r2SCAN+rVV10 gives h-boron nitride (external pressure of 6 GPa) a unit-cell edge length a of 2.491 Å, a c-axis lattice parameter of 5.903 Å, a density ρ of 2.598 g/cm^3, a ⟨dNN⟩ of 1.438 Å, a minimum first-shell distance around N of 1.438 Å and a distance from N to its farthest first-shell neighbor of 1.438 Å. As measured, BN (hexagonal (h-BN), P63/mmc) at ambient pressure has a = 2.504, c = 6.666 Å. As measured, BN (hexagonal, P63/mmc) at ambient pressure has a density of 2.25 g/cm³ (theoretical). AM05 gives Ca3GaO (space group Pm-3m) a mean atomic volume of 21.4 Å^3/atom.